DFT results

HSE06 predicts that Ag1 H4 Li3 Se4 (P2) has a lattice parameter a of 5.973 Å, a cell length b of 5.951 Å, a c-axis length of 6.414 Å, a density ρ of 3.270 g cm⁻³, an average nearest-neighbor distance of 1.856 Å and a ∠(a, c) of the conventional cell of 92.18 degrees.
r2SCAN predicts that NbPd3 intermetallic (Pmmn) has a lattice parameter a of 4.573 Å, a cell length b of 5.502 Å, a c-axis length of 4.873 Å, a density ρ of 11.16 g cm⁻³, an average nearest-neighbor distance of 2.750 Å and a mean bond length at the Nb site for 12-fold coordination of 2.787 Å.